{"compound": "Mg8Ni3Rh", "space_group": "C2/m", "method": "PBEsol", "bulk modulus [GPa]": 60}
{"compound": "ZrPtS2Se2", "space_group": "P-3m1", "method": "rVV10", "bulk modulus [GPa]": 41}
{"compound": "Rb2Na2MgZn3P4", "space_group": "Fmm2", "method": "PBEsol", "bulk modulus [GPa]": 28}
{"compound": "Pt3CdAg", "space_group": "P2/m", "method": "PBEsol", "bulk modulus [GPa]": 205}